DFT results

F6 Hf1 K2 (space group C2/c, no. 15) was studied in r2SCAN+rVV10, where its shear modulus G equals 25 GPa and its Young's modulus of elasticity equals 66 GPa.
Within r2SCAN+rVV10, Y2MgTe (space group Cmcm) is found to have a shear modulus G of 29 GPa and a Young's modulus of elasticity of 73 GPa.
Within r²SCAN, Ba4SrHf5O15 (space group R-3m) is found to have a shear modulus G of 108 GPa and a Young's modulus of elasticity of 268 GPa.
TiV2O4 (space group C2/m) was studied in r2SCAN+rVV10, where its shear modulus G equals 92 GPa and its Young's modulus of elasticity equals 234 GPa.
Within r2SCAN+rVV10, Gd1 Li1 Te2 (space group R-3m, no. 166) is found to have a shear modulus G of 21 GPa and a Young's modulus of elasticity of 53 GPa.
Ge1 Ti1 (space group Cmcm, no. 63) was studied in r2SCAN+rVV10, where its shear modulus G equals 71 GPa and its Young's modulus of elasticity equals 182 GPa.
Li1 Mn1 Ni1 O4 (space group Imma, no. 74) was studied in r2SCAN+U, where its shear modulus G equals 69 GPa and its Young's modulus of elasticity equals 177 GPa.
Ag5 Ca1 In7 (space group Imm2, no. 44) was studied in r²SCAN, where its shear modulus G equals 25 GPa and its Young's modulus of elasticity equals 66 GPa.
Within r²SCAN, Mn3 Pt7 (space group C2/m, no. 12) is found to have a shear modulus G of 85 GPa and a Young's modulus of elasticity of 224 GPa.
Within r2SCAN+rVV10, Al1 Ge1 Ni1 (space group F-43m, no. 216) is found to have a shear modulus G of 60 GPa and a Young's modulus of elasticity of 157 GPa.
Ti9O2N4 (space group P-3c1) was studied in r²SCAN, where its shear modulus G equals 138 GPa and its Young's modulus of elasticity equals 345 GPa.
Within r²SCAN, Al1 B8 Rh18 Zn10 (space group P4/mbm, no. 127) is found to have a shear modulus G of 89 GPa and a Young's modulus of elasticity of 235 GPa.
Within r²SCAN, O4 Rb5 Y1 (space group Pbca, no. 61) is found to have a shear modulus G of 10 GPa and a Young's modulus of elasticity of 27 GPa.
Within r2SCAN+U, La3VO6 (space group Cmc21) is found to have a shear modulus G of 45 GPa and a Young's modulus of elasticity of 120 GPa.
Na2Ag5Zn5 (space group Pmmm) was studied in r²SCAN, where its shear modulus G equals 26 GPa and its Young's modulus of elasticity equals 69 GPa.
Ca6 Pd5 (space group C2/m, no. 12) was studied in r²SCAN, where its shear modulus G equals 16 GPa and its Young's modulus of elasticity equals 43 GPa.
Within r²SCAN, Ni1 O3 Si1 (space group C2/c, no. 15) is found to have a shear modulus G of 60 GPa and a Young's modulus of elasticity of 155 GPa.
Within r²SCAN, Ge10 Rh4 Sc5 (space group P4/mbm, no. 127) is found to have a shear modulus G of 50 GPa and a Young's modulus of elasticity of 131 GPa.
Within r²SCAN, Pd2 S1 Se1 (space group P-4m2, no. 115) is found to have a shear modulus G of 17 GPa and a Young's modulus of elasticity of 48 GPa.
Within r2SCAN+rVV10, La2NBr2 (space group R-3m) is found to have a shear modulus G of 18 GPa and a Young's modulus of elasticity of 47 GPa.
Within r²SCAN, Ba7 Hg31 (space group P-6m2, no. 187) is found to have a shear modulus G of 9 GPa and a Young's modulus of elasticity of 24 GPa.
Sc5Ti3N8 (space group R-3m) was studied in r2SCAN+rVV10, where its shear modulus G equals 192 GPa and its Young's modulus of elasticity equals 458 GPa.
Within r²SCAN, In2 O9 Y4 (space group P21/c, no. 14) is found to have a shear modulus G of 50 GPa and a Young's modulus of elasticity of 126 GPa.
Er5 In2 Sb2 (space group Cmce, no. 64) was studied in r2SCAN+rVV10, where its shear modulus G equals 36 GPa and its Young's modulus of elasticity equals 91 GPa.
In1 Ir1 Tb1 (space group P-62m, no. 189) was studied in r2SCAN+rVV10, where its shear modulus G equals 41 GPa and its Young's modulus of elasticity equals 110 GPa.
NiAs-type VP was studied in GGA-PBEsol, where its shear modulus G equals 112 GPa and its Young's modulus of elasticity equals 280 GPa.
Ag7 Al1 (space group P4/mmm, no. 123) was studied in r²SCAN, where its shear modulus G equals 30 GPa and its Young's modulus of elasticity equals 83 GPa.
Within r²SCAN, Sc3 Se4 (space group C2/m, no. 12) is found to have a shear modulus G of 42 GPa and a Young's modulus of elasticity of 101 GPa.
Ga2VO4 (space group Imma) was studied in r2SCAN+rVV10, where its shear modulus G equals 79 GPa and its Young's modulus of elasticity equals 210 GPa.
Li1 O15 Ta6 (space group Pmc21, no. 26) was studied in r²SCAN, where its shear modulus G equals 81 GPa and its Young's modulus of elasticity equals 211 GPa.
Within r2SCAN+rVV10, S5 Sn1 Tb2 (space group Pbam, no. 55) is found to have a shear modulus G of 51 GPa and a Young's modulus of elasticity of 128 GPa.
Within r²SCAN, Hf2 Pt3 Zn1 (space group P4mm, no. 99) is found to have a shear modulus G of 68 GPa and a Young's modulus of elasticity of 182 GPa.